Calculated properties

| Compound | Case | Functional | Wiberg bond order from Ga to the ligand's O on N | Ga-OH bond order (Wiberg) | Smallest Wiberg bond order among the Ga–OH2 bonds | Largest Wiberg index between gallium and any aqua ligand |
|---|---|---|---|---|---|---|
| aqueous [Ga(NH2OH)(OH)(H2O)4]²⁺ | octahedral, singlet, ligand bound by 1 O on N, protonated at amine N; ligand, in any protonation state: hydroxylamine | ωB97M-V/SMD//B3LYP-D4 with no outer waters | 0.50 | 0.62 | 0.35 | 0.36 |